Computed values

Calculations on gaseous Ru(CO)(N2) (name: carbonyl(dinitrogen)ruthenium) with B2GP-PLYP-D3(BJ)//ωB97X-D3(BJ) (remark: not checked against measurements) yield a vertical ionization energy of 7.68 eV, an adiabatic ionization energy of 7.57 eV, a vertical electron affinity of 1.37 eV, an adiabatic electron affinity of 1.60 eV and an anion vertical detachment energy of 1.60 eV.
With r2SCAN meta-GGA, we obtain for interstitial In in amorphous Si2N2O (charge state q = +1, arithmetic mean over cells) (remark: not checked against measurements; a learned potential made the glass; a lower path may be missing) a barrier to migrate 10 Å from its lowest site of 4.43 eV.
Calculations on the gas-phase reaction HCl + SiH(NH2)3 → H2 + SiCl(NH2)3 (second reactant: a molecular model of a hydride on nitride; surface modeled: silicon nitride) with CCSD(T)//ωB97X-D3(BJ) (remark: not checked against measurements) yield a reaction enthalpy at 298 K of -101.8 kJ/mol.
With ωB97X-V, we obtain for the WCl6 + CH3OH → W(CH3O)Cl5 + HCl protolysis transition state in the gas phase (reaction path with spin multiplicity 1) a magnitude of the imaginary frequency of 718 cm-1 and a total Hirshfeld charge on the first reactant's atoms of -0.09 e.
Calculations on an ordered monolayer of the carboxylic acid C11H5F17O2 (R-COOH → RCOO* + ½ H2, R = 1H,1H,2H,2H-perfluorodecyl) on bare W(110) (3.54 molecules per nm², 1 per cell) with rev-vdW-DF2 (remark: a carboxylate has bent over, and binds through its carbon too) yield a number of gauche bonds in the tails of 0 per cell, a mean number of bonds to the surface of 6 per molecule, a mean bond length from the molecule's O to the surface's W of 2.18 Å and a mean bond length from the molecule's C to the surface's W of 2.44 Å.
Calculations on CH3N(CH3)CH2C(CH3)O on the Ni/Si-terminated NiSi(010) surface (b < a < c setting) with rev-vdW-DF2 (remark: this method missed its lab check on binding energies) yield a harmonic free energy of adsorption at 10 Pa (200 °C) of -1.25 eV, a harmonic free energy of adsorption at 10 Pa (300 °C) of -0.91 eV and a harmonic free energy of adsorption at 10 Pa (400 °C) of -0.57 eV.
With HSE06 hybrid DFT, we obtain for a Si dangling bond (backed by three Si) with added NH2 near the interface of HfO2 on Si(001) (0.6 Å below the upper HfO2/Si(001) interface (interface 1), in the Si) (remark: one site in one model; the site was built around H, so may be tight; a lower structure may be missing; the passivant also bonds to other atoms; not checked against measurements) a binding energy (positive if bound) relative to a free NH2 radical (charge 0 before and after) of 3.18 eV, a binding energy (positive if bound) relative to a free NH2 radical (Fermi level at mid-gap of Si) of 3.18 eV and a binding energy (positive if bound) relative to a free NH2 radical (Fermi level at the CBM of Si) of 2.90 eV.
Calculations on anatase TiO2 with 1 Ce for Ti in 8 formula units (stress-free, space group Cmm2, the ideal anatase cell's axes a ≤ b) with r2SCAN+rVV10 (remark: not checked against measurements; functionals give different space groups; the cell is polar, so this may be a frozen ferroelectric's response; includes local shifts around the defects) yield an ionic polarization from formal charges of 8.0 μC/cm².